DFT results

Crystal & System & Functional & Remark & Share of the named motion in the band [%] \\
\hline
α-cristobalite SiO2(101) with 4.9 single silanols per nm² & band of the wag of CH2 bonded to C and N (mixed with the umbrella of CH3 bonded to C; 3 modes per cell) at the reacting site after the step O-H* + Hf(NEtMe)4 → O-Hf(NEtMe)3* + HNEtMe, 1.6 nm² cell & r2SCAN+rVV10 & the product may have lower forms & 51 \\
bare Ru(0001) & band of the twist of CH2 bonded to C and S (mixed with the rock of CH3 bonded to C; one mode per cell) at the reacting site after the step EtSH → SEt* + H* (EtSH dissociates at a bond to H), 1.0 nm² cell & r2SCAN+rVV10 & the product may have lower forms & 51 \\